Calculated properties

zirconium vanadium carbide (ZrV3C4) (R-3m) by DFT (PBEsol) (remark: doubtful: it includes the strain energy of another functional's geometry) -> heat of formation -0.54 eV atom⁻¹